First-principles data

According to DFT-r2SCAN, a Bi-on-Hf substitution in Co2HfSi2 (I4/mmm, no. 139) (1 in every 5 substituted) has a substitution energy E_sub of 4.94 eV.
At the DFT-r2SCAN level, ordered In0.5Ga0.5 (Cmmm, no. 65) shows a density of electronic states g(E) within roughly 0.4 eV on either side of the Fermi level of 0.400 states/eV per atom and a mixing energy relative to In and Ga in the I4/mmm structure of 39.39 meV per atom.
At the DFT-r2SCAN level, the (101) surface of CaAuBi2 (P4/nmm, no. 129) (slab thickness = 12.6 Å) shows a surface energy per unit area of 0.40 J m-2.
According to mBEEF, the (010) surface of PtSeTe (C2/m, no. 12) (slab thickness = 4.0 Å) has a density of electronic states g(E) within roughly 0.2 eV on either side of the Fermi level of 0.424 states/eV per atom.
According to DFT-r2SCAN, a neutral Mn-on-Cu antisite in SrCuMnTe3 (P21/m) (24-atom cell) has a density of electronic states g(E) within roughly 0.4 eV on either side of the Fermi level of 0.371 states/eV per atom, a spin polarization near the Fermi level of 91.88 %, a net spin magnetic moment per cell of 22 μB and a maximum local spin moment of 4.167 μB.
According to r2SCAN+SOC, Ag substituting for Mo (next to 4 Nb and 4 W) in Nb3W2Mo4 (P-3m1) (1 in 16) (remark: doubtful: it includes the strain energy of another functional's geometry) has a substitution energy E_sub of 2.33 eV.
At the DFT-r2SCAN level, the (100) surface of ZrIn2Al (I4/mmm, no. 139) (slab thickness = 6.2 Å) shows an E_vac − E_F of 4.26 eV.
According to DFT (LDA), the (110) surface of Ti4NiZn (P4/mmm, no. 123) (slab thickness = 8.4 Å) has an E_vac − E_F of 3.61 eV.
At the DFT-PBEsol level, the (100) surface of FeAsO4 (iron(III) arsenate) (Pmn2_1, no. 31) (slab thickness = 8.7 Å) (remark: not the ground state) shows a net spin moment of 0.83 μ_B/atom.
According to DFT-PBEsol, CaYO4 (Cm, no. 8) (remark: without LO-TO splitting) has an ω_max(Γ) of 1052 1/cm.
According to DFT-r2SCAN, SrPd2GeP (I4mm) has an a of 4.328 angstrom and a lattice constant c of 9.987 angstrom.
According to DFT-PBEsol, CrSi2 (Fddd) has a formation energy of -0.43 eV atom⁻¹. Experimentally, CrSi2 (C40, P6222) has a formation enthalpy of -100.4 kJ/mol (298 K).
According to DFT-r2SCAN, a Ni-on-In substitution in CuAu-type copper indium disulfide (1 in every 8 substituted) has an a of 3.898 angstrom, a lattice constant c of 5.444 angstrom, a mean distance between the dopant and its 4 nearest neighbours of 2.262 angstrom and a ΔV/V (per-atom volumes) of -2.535 %.
According to PBEsol+SOC, Mn substituting for Al (site 2 of 2) in rhombohedral Al4C3 (R-3m) (1 in 16) has a net spin magnetic moment per cell of 3.999 μB, a maximum local spin moment of 3.457 μB and a max. abs. orbital moment on a single atom of 0.002 μB.
According to r2SCAN+rVV10, the (10-10) surface of heazlewoodite-type nickel subselenide (slab thickness = 8.6 Å) has an E_vac − E_F of 5.02 eV.
At the DFT-r2SCAN level, an Al-on-Si substitution (site 2 of 3) in Ru7Ge2Si5 (P4/mmm, no. 123) (dopant: Al, 20%) shows an a of 2.943 angstrom, a lattice constant c of 20.71 angstrom, a mean distance between the dopant and its 8 nearest neighbours of 2.600 angstrom and a ΔV/V (per-atom volumes) of 0.651 %.